First-principles data

Q: What does r2SCAN meta-GGA give for RhAl (CsCl prototype), Σ5 (310)[001] symmetric tilt GB, Nb on Rh site (replacing the least crowded rhodium atom, one solute atom for every 0.84 nm²) (remark: not checked against measurements)?
A: The segregation energy from a substitutional site in bulk RhAl (negative if bound) is -1.79 eV.